Simulation summary

- clean Ru(0001) surface, reaction [C4H9S]* + Hf(NO3)4 → NO3* + [C4H9S]Hf(NO3)3 at a full inhibitor layer of butanethiol (bound by BuSH → C4H9S* + ½ H2; 5.7 per nm²), less one molecule per cell,, in-plane cell area 1.57 nm²: r²SCAN+rVV10 (remark: not checked against measurements) reaction energy (from the separated reactants to the separated products) 1.93 eV
- splitting of chemisorbed C2H5 into adsorbed CH3CH and a hydrogen adatom on Si-terminated NbSi2(10-12): rev-vdW-DF2 (remark: not checked against measurements) reaction energy (each species adsorbed separately) 0.12 eV
- adsorbed Ta(CH3)2 + adsorbed H → adsorbed Ta(CH3) + adsorbed CH4 on Si-terminated TaSi2(10-12): RPBE//rev-vdW-DF2 (remark: this method puts whole depositions too far uphill) reaction energy (each species adsorbed separately) -0.73 eV
- reaction CNH* → CN* + H* on Al/Ni-terminated NiAl(110) precovered with 6.4 CN per nm², slab cell with a surface area of 0.94 nm²: rev-vdW-DF2 (remark: not checked against measurements; the layer rearranges into a higher form than its reference, and a lower one may exist) reaction energy (each species adsorbed separately) 0.32 eV